Crystal; System; Theory; Remark; Molecular adsorption energy (negative if bound) [eV]
amorphous Al₂O₃ surface with an OH density of 7.2 nm⁻²; "MoO2Cl2 adsorbed on a full inhibitor layer of trichloro(propyl)silane (bound by Si(nPr)Cl3 + H* → SiC3H7Cl2* + HCl; 2.7 per nm²), less one molecule per cell,, in-plane cell area 1.11 nm²"; ωB97M-V//r2SCAN+rVV10; "not checked against measurements; one patch of a glass that a learned potential made; the slab has a lower form"; -1.13
hydroxylated monoclinic ZrO2(-111), with 4.5 bridging OH per nm²; dicarbonyl(cyclopentadienyl)(ethyl)ruthenium adsorbed, 1.33 nm² cell; ωB97M-V//r2SCAN+rVV10; not checked against measurements; -0.96
a-Si₃N₄ surface bearing 4.3 NH₂ groups and 4.3 NH groups per nm²; "bis(ethylcyclopentadienyl)ruthenium adsorbed on a full inhibitor layer of pivalic acid (bound by tBuCOOH + NH2* → C5H9O2* + NH3; 3.4 per nm²), less one molecule per cell,, in-plane cell area 1.16 nm²"; r2SCAN+rVV10; "not checked against measurements; one patch of a glass that a learned potential made; the slab has a lower form"; -0.84
amorphous HfO₂ surface with an OH density of 6.7 nm⁻²; "tetrakis(ethylmethylamido)hafnium adsorbed on a full inhibitor layer of acetylacetone (enol) (bound by Hacac + OH* → C5H7O2* + H2O; 3.3 per nm²), less one molecule per cell,, in-plane cell area 1.19 nm²"; optB88-vdW//r2SCAN+rVV10; "not checked against measurements; crowded by its periodic images; one patch of a glass that a learned potential made"; -1.33
methylated a-SiO₂ representing SiOCH, with surface densities of 2.8 nm⁻² for Si-CH₃ and 1.4 nm⁻² for OH; MoO2Br2 adsorbed, in-plane cell area 1.45 nm²; optB88-vdW//r2SCAN+rVV10; "not checked against measurements; one patch of a glass that a learned potential made; the slab may have a lower form"; -0.85
pristine Ru(0001); "RuO4 adsorbed on a full inhibitor layer of benzaldehyde (bound by benzaldehyde → C7H5O* + ½ H2; 2.5 per nm²), less one molecule per cell,, in-plane cell area 1.57 nm²"; rev-vdW-DF2//r2SCAN+rVV10; "not checked against measurements; the adsorbed precursor has a lower state, perhaps behind a barrier"; -3.82
pristine W(110); "tetrakis(dimethylamido)hafnium adsorbed on a full inhibitor layer of p-toluidine (bound by toluidine → C7H8N* + ½ H2; 2.0 per nm²), less one molecule per cell,, in-plane cell area 1.48 nm²"; optB88-vdW//r2SCAN+rVV10; not checked against measurements; -0.86
amorphous TiO2 with 4.1 OH per nm²; "bis(ethylcyclopentadienyl)ruthenium adsorbed on a full inhibitor layer of (dimethylamino)trimethylsilane (bound by SiMe3(NMe2) + H* → SiC3H9* + C2H7N; 3.4 per nm²), 1.46 nm² cell"; HSE06-D3(BJ)//r2SCAN+rVV10; "not checked against measurements; one patch of a glass that a learned potential made"; -0.78
bare TiN(100) slab; "MoO2Cl2 adsorbed on a full inhibitor layer of butylphosphonic acid (bound by BuPO3H2 → PC4H10O3* + ½ H2; 5.6 per nm²), in-plane cell area 1.78 nm²"; optB88-vdW//r2SCAN+rVV10; not checked against measurements; -0.57
bare Mo(110); "bis(cyclopentadienyl)dihydridomolybdenum adsorbed on a full inhibitor layer of bis(dimethylamino)dimethylsilane (bound by SiMe2(NMe2)2 → SiC6H17N2* + ½ H2; 2.0 per nm²), less one molecule per cell,, 1.54 nm² cell"; rev-vdW-DF2//r2SCAN+rVV10; not checked against measurements; -1.92
pristine Cu(111); "isopropoxodimethylaluminium adsorbed on a full inhibitor layer of acetylacetone (enol) (bound by Hacac → C5H7O2* + ½ H2; 2.7 per nm²), in-plane cell area 1.48 nm²"; optB88-vdW//r2SCAN+rVV10; "not checked against measurements; the inhibitors move aside, over an unknown barrier"; -1.40
amorphous Ta₂O₅ surface with an OH density of 4.7 nm⁻²; "MoO2Cl2 adsorbed on a full inhibitor layer of butanethiol (bound by BuSH + OH* → C4H9S* + H2O; 3.1 per nm²), in-plane cell area 1.27 nm²"; ωB97M-V//r2SCAN+rVV10; "not checked against measurements; includes a rearrangement of the surface; one patch of a glass that a learned potential made; the slab has a lower form"; -1.01